Computed values

Within r²SCAN, BaAg<sub>2</sub> (P6/mmm, No. 191) (remark: doubtful) is found to have a mean nearest-neighbour distance of 3.053 Å.